Compound  Symmetry  Case  Theory  Calculated band gap Eg [eV]
InAl₅As₃P₃  P3m1, #156  -0.75% uniaxial strain along [11-20]  B3LYP  1.86